DFT results

monoclinic HfO₂ in P2₁/c, technetium on the hafnium site, net magnetization 3 μB (q = 0), 2 μB (q = -1)
functional: DFT-HSE06
remark: such energies were too low in their lab check
vertical transition energy for radiative electron capture, initial charge state 0: 0.97 eV
vertical absorption energy for exciting an electron from the defect at charge -1 to the conduction band: 2.67 eV

Si, tungsten on a lattice site, net magnetization 2 μB (q = 0), 1 μB (q = -1)
functional: DFT-r2SCAN
remark: one charge would lose its carrier to a band; such energies were too low in their lab check
vertical emission energy for radiative capture of a hole by the defect in charge state -1: 0.77 eV

β-Si₃N₄ in P6₃/m, germanium on the nitrogen site, N site in a shell of 3 Si, mean radius 1.73 Å, charge states 0 and -1 with net moments of 1 μB and 0 μB respectively, the -1 state being metastable
functional: DFT-r2SCAN
remark: one charge is never the lowest (negative U); such energies were too low in their lab check
vertical transition energy for radiative electron capture, initial charge state 0: 0.71 eV
vertical absorption energy for exciting an electron from the defect at charge -1 to the conduction band: 2.12 eV
vertical emission energy for radiative capture of a hole by the defect in charge state -1: 2.87 eV
vertical photoionisation energy for hole release from charge state 0: 4.28 eV

4H-SiC, molybdenum on the silicon site, at the k site of Si, total magnetic moment 0 μ_B for q = +2 and 1 μ_B for q = +1
functional: DFT-r2SCAN
remark: such energies were too low in their lab check
vertical transition energy for radiative electron capture, initial charge state +2: 1.98 eV
vertical absorption energy for exciting an electron from the defect at charge +1 to the conduction band: 2.58 eV
vertical photoionisation energy for hole release from charge state +2: 0.62 eV

α-quartz SiO₂, bromine on the oxygen site, net magnetization 1 μB (q = 0), 0 μB (q = -1)
functional: DD-r²SCAN
remark: such values missed their lab check
vertical transition energy for radiative electron capture, initial charge state 0: 0.92 eV
vertical absorption energy for exciting an electron from the defect at charge -1 to the conduction band: 5.72 eV
vertical emission energy for radiative capture of a hole by the defect in charge state -1: 4.86 eV
vertical photoionisation energy for hole release from charge state 0: 9.66 eV

corundum (Al₂O₃), calcium on the aluminum site, net magnetization 2 μB (q = +1), 1 μB (q = 0)
functional: DFT-HSE06
remark: such energies were too low in their lab check
vertical transition energy for radiative electron capture, initial charge state +1: 5.93 eV
vertical photoionisation energy for hole release from charge state +1: 2.18 eV

GaN, gold on the gallium site, net magnetization 2 μB (q = 0), 1 μB (q = -1)
functional: DFT-r2SCAN
remark: such energies were too low in their lab check
vertical transition energy for radiative electron capture, initial charge state 0: 0.81 eV
vertical absorption energy for exciting an electron from the defect at charge -1 to the conduction band: 1.62 eV
vertical emission energy for radiative capture of a hole by the defect in charge state -1: 0.75 eV
vertical photoionisation energy for hole release from charge state 0: 1.55 eV

ordered Hf₀.₅Zr₀.₅O₂ in Pc, interstitial hydrogen, net magnetization 0 μB (q = +1), 1 μB (q = 0)
functional: DFT-r2SCAN
remark: one charge is never the lowest (negative U); the host also self-traps holes; such energies were too low in their lab check
vertical emission energy for radiative capture of a hole by the defect in charge state 0: 3.23 eV

c-In₂O₃, sulfur on the oxygen site, net magnetization 1 μB (q = +1), 0 μB (q = 0)
functional: DD-r²SCAN
remark: one charge is never the lowest (negative U); the host also self-traps holes; such values missed their lab check
vertical emission energy for radiative capture of a hole by the defect in charge state 0: 0.53 eV
vertical photoionisation energy for hole release from charge state +1: 2.88 eV

monoclinic Ga₂O₃, oxygen monovacancy, O site in a shell of 3 Ga, mean radius 1.91 Å, charge states +1 and 0 with net moments of 1 μB and 0 μB respectively, the 0 state being metastable
functional: DFT-r2SCAN
remark: one charge is never the lowest (negative U); such energies were too low in their lab check
vertical transition energy for radiative electron capture, initial charge state +1: 0.06 eV
vertical absorption energy for exciting an electron from the defect at charge 0 to the conduction band: 2.39 eV

zinc-blende Si₀.₅Ge₀.₅, iron on the silicon site, ordered compound, not a random alloy, M_tot(q = 0) = 4 μB, M_tot(q = -1) = 5 μB
functional: DFT-HSE06
remark: the spin is unsure; such energies were too low in their lab check
vertical transition energy for radiative electron capture, initial charge state 0: 0.85 eV
vertical absorption energy for exciting an electron from the defect at charge -1 to the conduction band: 0.94 eV
vertical emission energy for radiative capture of a hole by the defect in charge state -1: 0.16 eV
vertical photoionisation energy for hole release from charge state 0: 0.25 eV